When Ag4Ta2AsPO12 (P1) is calculated with DFT-HSE06 (remark: doubtful: it includes the strain energy of another functional's geometry), the mixing enthalpy with respect to P-1 Ag2TaAsO6 and P-1 Ag2TaPO6 is 2.947 meV atom⁻¹.